First-principles data

When monoclinic CaMnBr$_{6}$ [C2] is calculated with r2SCAN+rVV10, the highest zone-center phonon frequency of the computed cell is 276.5 cm^-1 and the maximum atom-resolved spin moment is 3.251 μB. We ran HSE on triclinic Ba$_{2}$Sr$_{2}$Ti$_{2}$Se$_{5}$S$_{3}$ [P1] and found that its highest zone-center phonon frequency of the computed cell is 463.3 cm^-1 and its formation energy referenced to the P21/m phases of BaSrTiS$_{4}$ and BaSrTiSe$_{4}$ is -0.405 meV per atom. We ran r²SCAN on tetragonal Cd$_{2}$TeSe [P-4m2] and found that its highest zone-center phonon frequency of the computed cell is 169.7 cm^-1 and its formation energy referenced to the F-43m phases of CdTe and CdSe is 14.73 meV per atom. We ran HSE on InGaAl4N3P3 [Cm] and found that its highest zone-center phonon frequency of the computed cell is 706.8 cm^-1 and its formation energy referenced to the Cm phases of Ga$_{2}$Al$_{4}$N$_{3}$P$_{3}$ and In$_{2}$Al$_{4}$N$_{3}$P$_{3}$ is -2.493 meV per atom. We ran PET-OMat-S (machine-learned potential) on ScCo2Cd [C2/m] and found that its highest zone-center phonon frequency of the computed cell is 245.2 cm^-1. We ran GGA-PBEsol on wurtzite CdO [P6$_{3}$mc] and found that its highest zone-center phonon frequency of the computed cell is 448.0 cm^-1. When triclinic Cs$_{2}$H$_{2}$TeSe [P1] is calculated with GGA-PBEsol, the highest zone-center phonon frequency of the computed cell is 2285 cm^-1. When ZrS2 [C2/m] is calculated with HSE06+D3(BJ), the highest zone-center phonon frequency of the computed cell is 373.7 cm^-1. When orthorhombic Li$_{2}$TiO$_{3}$ [Cmmm] is calculated with r²SCAN, the highest zone-center phonon frequency of the computed cell is 707.7 cm^-1. We ran GGA-PBEsol on tetragonal CoGa$_{2}$Se$_{4}$ [I-42m] and found that its highest zone-center phonon frequency of the computed cell is 274.1 cm^-1 and its maximum atom-resolved spin moment is 2.026 μB. When monoclinic LuOF is calculated with r²SCAN, the highest zone-center phonon frequency of the computed cell is 638.1 cm^-1. We ran HSE on In5GaAl2O12 [P1] and found that its highest zone-center phonon frequency of the computed cell is 718.1 cm^-1 and its formation energy referenced to the R-3 phases of In$_{3}$AlO$_{6}$ and Ga$_{3}$AlO$_{6}$ is 14.93 meV per atom. We ran r²SCAN on orthorhombic Cs$_{4}$KClI$_{4}$ [Immm] and found that its highest zone-center phonon frequency of the computed cell is 128.4 cm^-1. When orthorhombic CaMg$_{3}$AsSe$_{2}$Cl [Immm] is calculated with HSE, the highest zone-center phonon frequency of the computed cell is 286.7 cm^-1 and the formation energy referenced to the I4/mmm phases of Ca$_{4}$AsSe$_{2}$Cl and Mg$_{4}$AsSe$_{2}$Cl is 24.37 meV per atom. We ran r²SCAN on monoclinic Pb$_{5}$SnS$_{6}$ [C2/m] and found that its highest zone-center phonon frequency of the computed cell is 235.5 cm^-1. When cubic VPd$_{3}$ [Pm-3m] is calculated with HSE (remark: doubtful), the highest zone-center phonon frequency of the computed cell is 237.5 cm^-1.